Calculated properties

According to rev-vdW-DF2, the band of the O-H stretch of OH bonded to Hf and Si (one mode per cell) at the reacting site before the step Hf-O-H* + TiCl4 → Hf-O-TiCl3* + HCl (earlier: HfCl4 binds at O-H and loses Cl as HCl, then H2O replaces the grafted group's Cl with OH, releasing HCl (three times)) on α-cristobalite SiO2(101) with 4.9 single silanols per nm² (1.6 nm² cell) (remark: not checked against measurements) has an infrared intensity (per cell, field normal to the surface) of 14 km/mol.
According to HSE06 + one-dimensional multiphonon theory, a vacancy–N defect pair (V(O)–N(O)) in monoclinic hafnium(IV) oxide (at O sites with 4 Hf neighbors (average 2.20 Å) and 3 Hf neighbors (average 2.08 Å), spin moment 1 μB in the 0 charge state and 0 μB in the -1 charge state, with the -1 charge state in a metastable structure) (remark: such values missed their lab check badly, and real capture can be far faster) has a direct multiphonon capture cross-section at 300 K (electron capture at charge 0) of 3.6e-16 cm², a direct multiphonon capture cross-section at 150 K (electron capture at charge 0) of 4.5e-16 cm², a direct multiphonon capture cross-section at 450 K (electron capture at charge 0) of 3e-16 cm², a direct multiphonon capture coefficient at 300 K (electron capture at charge 0) of 3.3e-09 cm³/s and an activation energy of the capture cross-section near 300 K (electron capture at charge 0) of -0.01 eV.
According to LAK ΔSCF on r2SCAN geometries, an O atom (of a hydroxyl; neighbours Ga at 1.88 Å (which has 4 O), Ga at 1.92 Å (4 O); H at 0.976 Å; 0.98 Å from the defect) at an O vacancy holding two H (charge +2; as one H on metal and a hydroxyl; the missing O was bonded to 3 Ga; nearest metals Ga at 1.8 Å, Ga at 1.9 Å, Ga at 2.3 Å, Ga at 3.0 Å and Ga at 3.7 Å) in a-Ga2O3 (remark: a learned potential made the glass; without the cell's charged background, about 0.2 eV higher per unit of positive charge) has a core-level O 1s binding-energy shift (relative to its element's mean in the defect-free film) of 2.17 eV.
According to r2SCAN+rVV10, the etch step (*Ge)GeBr3 → *GeBr + GeBr2(g) (GeBr2 leaving; once the site has reacted with 2 HBr) on Ge(100)-(2×1), with one H on each dimer atom (1.28 nm² cell) (remark: may include the relief of strain in an etched pit) has a change in the cell's outward dipole (after the step, with any gaseous product gone, from the surface before the step) of 0.24 e Å.
At the r2SCAN on HSE06 geometries level, a Zr–Ca defect pair (Zr(Al)–Ca(Al)) in α-aluminum(III) oxide (No. 167) (charge +1, spin 1/2, about C1 symmetry, nucleus: O with 3 Al at 1.86 to 1.93 Å, 1 O at 2.12 Å and 1 Ca at 2.13 Å, 2.12 Å from the atom with the most spin) shows a quadrupole coupling eQVzz/h of ¹⁷O of -5.87 MHz and a net spin on the atom (in its Voronoi cell) of 0.405 electrons.
At the harmonic transition-state theory on RPBE//rev-vdW-DF2 level, the reaction Ir(cyclo[CCH2CH2CHCHCH2CH2CH])(MeCp)* → Ir(MeCp)* + cyclo[CCH2CH2CHCHCH2CH2CH]* on Ir(111) precovered with 5.0 O per nm² (supercell area of 1.61 nm²) (remark: an adsorbate's ring lies on the surface, and has nearly left its metal; only an estimate, as no saddle converged) shows a log10 of the forward rate constant in s⁻¹ (200 °C) of -8.5, a log10 of the forward rate constant in s⁻¹ (300 °C) of -4.7 and a log10 of the forward rate constant in s⁻¹ (400 °C) of -2.0.
According to LAK ΔSCF on r2SCAN geometries, an O atom (neighbours Ga at 1.83 Å (which has 4 O), In at 2.11 Å (5 O), Zn at 2.18 Å (4 O), In at 2.33 Å (6 O); 1.65 Å from the defect) at an O vacancy (charge +2; the missing O was bonded to 1 In, 2 Ga and 1 Zn; nearest metals Zn at 2.2 Å, Ga at 2.3 Å, Ga at 2.4 Å, In at 2.5 Å and Zn at 3.4 Å) in amorphous 3:1:2 indium-gallium-zinc oxide (remark: not checked against measurements; a learned potential made the glass; without the cell's charged background, about 0.2 eV higher per unit of positive charge) has a core-level O 1s binding-energy shift (relative to its element's mean in the defect-free film) of 0.75 eV.
According to LAK on r2SCAN geometries, an O atom (bonded to 4 In; 3.71 Å from the defect) at an O vacancy (charge +2; the missing O was bonded to 2 In and 1 Ga; nearest metals Ga at 2.0 Å, In at 2.3 Å, In at 2.6 Å, Ga at 2.9 Å and Ga at 3.7 Å) in amorphous In-Ga oxide (In:Ga = 2:1) (remark: such values missed their lab check; a learned potential made the glass) has a quadrupole coupling C_Q of ¹⁷O of 3.53 MHz.
According to a mean-field microkinetic model on r2SCAN+rVV10//rev-vdW-DF2 (worse than guessing on published processes), AB-type thermal ALD of Ru on Ru(10-11) (A = Ru(C6H6)(chd), B = H2O) (doses: 10 Pa for 2 s then 100 Pa for 10 s, with 5 s purges, chd: 1,3-cyclohexadiene) (remark: this model missed its lab check; the model has no sink for the precursor's carbon, so any that stays limits growth; self-limited growth; growth that counts as self-limited may still rise with the dose) has a net Ru growth per cycle (400 °C) of 2.6 atoms/nm².
At the r2SCAN+rVV10 level, the reaction Sc* + F* + iPrOH(g) → Sc(OiPr)* + HF(g) at a top Sc atom (originally bonded to 5 F) on ScF3(100) slab at its fivefold-coordinated site (1.62 nm² supercell) (remark: not checked against measurements; includes a rearrangement of the surface) shows a reaction energy of the ligand's uptake of 0.24 eV.
At the HSE06 level, a Fe–Ca defect pair (Fe(Ga)–Ca(Ga)) in hexagonal gallium mononitride (charge +1, spin 5/2, about Cs symmetry, nucleus: Ga with 4 N at 1.92 to 1.97 Å, 6.24 Å from the atom with the most spin, mean of 2 alike) (remark: the ground state is unsure) shows a quadrupole coupling eQVzz/h of ⁶⁹Ga of 23.4 MHz, a field-gradient asymmetry η of 0.06, a net spin on the atom (in its Voronoi cell) of -0.008 electrons, a net s spin on the atom (in its PAW sphere) of -0.005 electrons, a net p spin on the atom (in its PAW sphere) of -0.011 electrons and a net d spin on the atom (in its PAW sphere) of 0.008 electrons.
According to r2SCAN ΔSCF on r2SCAN+rVV10 geometries, a surface O atom (bonded to 3 La, and to N of the adsorbate; 0.6 Å above the adsorbate-free surface's top heavy atom) beside reacted NF3 (split into NO (with O from the slab, on La and O) and 3 × F (on La)) on bare hexagonal La2O3(0001) (coverage 0.83 per nm²) (remark: its lab check passed, but had no case like this; the substrate's O line converged slowly; other products may be lower; a little less sure, as it converged slowly) has a core-level O 1s binding-energy shift (relative to the substrate's own line) of 3.65 eV and a final-state (screening) part of the O 1s shift (relative to the substrate's own line) of 0.90 eV.
According to r2SCAN+rVV10, hexafluoroacetylacetone (enol) adsorbed on Si(110), with one H on each top Si atom (coverage 0.80 per nm², intact) (remark: at best metastable, as a reacted form is lower in r2SCAN+rVV10) has a shortest nonbonded distance from adsorbate C to surface H of 2.66 Å.
At the r²SCAN level, interstitial H in amorphous In-Ti oxide (In:Ti = 5:1) (155-atom sample no. 3) (remark: a learned potential made the glass; not checked against measurements) shows a mean energy over all O sites, relative to the most stable form found (charge +1) of 0.82 eV and a standard deviation of the energy over all O sites (charge +1) of 0.34 eV.
At the r2SCAN with half a core hole level, an O atom (neighbours Ga at 1.78 Å (which has 4 O), In at 1.98 Å (4 O); 3.89 Å from the defect) at an O vacancy (charge +2; the missing O was bonded to 3 In and 1 Zn; nearest metals In at 2.2 Å, In at 2.4 Å, In at 2.8 Å, In at 3.3 Å and Zn at 3.5 Å) in amorphous InGaZnO4 with a low mass density of 5.53 g cm⁻³ (convolved with a 1 eV broadening function, energies calibrated on the observed peak of ZnO) (remark: not checked against measurements; a learned potential made the glass; includes a lasting rearrangement of the glass) shows a peak cross-section of the O K-edge absorption (1st of 2 peaks) of 1.10 Mb and a peak cross-section of the O K-edge absorption (2nd of 2 peaks) of 0.54 Mb.
At the RPBE//rev-vdW-DF2 level, MoO2Cl2* → MoO2Cl* + Cl* on Mo(110) precovered with 7.1 CO/nm² (supercell area of 1.12 nm²) shows an energy of the transition state relative to the gas-phase reactant of -1.06 eV and an energy of the transition state less that on the clean surface, both relative to the gas of 1.33 eV.
At the BEEF-vdW on rescaled rev-vdW-DF2 geometries level, S-substituted tetragonal MoSi2(110) (one Mo site, 0.1 Å below the Mo/Si-terminated surface) (optimized geometry has S off its nominal site) (remark: the same calculation in rev-vdW-DF2 missed its lab check on pure metals; metastable, as the impurity lies over 1 eV lower away from the site) shows a substitution energy (S taken from gaseous H2S minus H2, Mo returned to solid Mo) of 0.48 eV and a segregation energy (from the like site 4.6 Å deep, negative if this site is favored) of -4.64 eV.
According to DD-r2SCAN, a vacancy–F defect pair (V(La)–F(O)) in rhombohedral perovskite lanthanum aluminium oxide (minimum-energy configuration at every charge state) (remark: rough, as the host's stress is far from linear; not checked against measurements) has a relaxation volume (charge -2, Fermi level at the valence band top) of -0.5 Å³, a relaxation volume (charge -2, Fermi level at the conduction band bottom) of 2.2 Å³, a slope of the formation energy with tensile biaxial strain in the (001) plane (charge -2, Fermi level at the valence band top) of 80 meV/%, a slope of the formation energy with tensile strain under uniaxial stress along [100] (charge -2, Fermi level at the valence band top, minimum over orientations) of -42 meV/% and a slope of the formation energy with tensile strain under uniaxial stress along [100] (charge -2, Fermi level at the valence band top, maximum over orientations) of 49 meV/%.
According to HISS, an O vacancy with added Cl near the interface of amorphous HfO2 on amorphous SiO2 (2.7 Å into the amorphous HfO2 from interface 1) (remark: one site in one model; includes a wider rearrangement of the stack; a lower structure may be missing; not checked against measurements) has a binding energy (positive if bound) relative to a free Cl atom (charge +2 before and after) of -0.42 eV, a binding energy (positive if bound) relative to a free Cl atom (Fermi level at the VBM of amorphous HfO2) of 1.09 eV and a binding energy (positive if bound) relative to a free Cl atom (Fermi level at mid-gap of amorphous HfO2) of 1.82 eV.